First-principles data

LiBa2Sr2B3N6 (No. 69) was studied in PBEsol, where its electron effective mass equals 0.39 m0. MgAl2Te4 (No. 5) was studied in HSE06 (remark: doubtful), where its electron effective mass equals 0.28 m0. Within rev-vdW-DF2, ordered CuSbSe0.75S0.25Te (No. 6) (remark: doubtful: the gap is so narrow that the bands may be inverted) is found to have an electron effective mass of 0.08 m0. Within r2SCAN+rVV10, a freestanding sheet of Pb3CdSSe3 (No. 44) (layer count 2) is found to have an electron effective mass of 0.25 m0.